Within r²SCAN+rVV10, C3H3BrO2 (space group Cmc21) (at 2 GPa) is found to have a mh* (harmonic average over directions) of 3.890 m0 and a median photon energy of the optical transitions of 8.806 eV. Within DFT-PBEsol, HgZn6S7 (space group R3m) is found to have a mh* (harmonic average over directions) of 0.510 m0. Ba2OsBiO6 (space group R-3) was studied in DFT (r2SCAN) (remark: doubtful), where its mh* (harmonic average over directions) equals 2.140 m0. Ag2HfSe3 (space group C2/m) (P = 3 GPa) was studied in DFT-PBEsol, where its mh* (harmonic average over directions) equals 0.603 m0.